First-principles data

r²SCAN gives the 36 Ga atoms in amorphous In-Ga-Zn-O (In:Ga:Zn = 1:3:2) (quenched, defect-free, sample ID 6) (remark: not checked against measurements; a learned potential made the glass) a mean Ga 1s core-level binding-energy shift in the initial-state approximation for the 26 sites bonded to 4 O, with respect to the mean of all Ga sites of 0.06 eV and a mean Ga 1s core-level binding-energy shift in the initial-state approximation for the 10 sites bonded to 5 O, with respect to the mean of all Ga sites of -0.15 eV.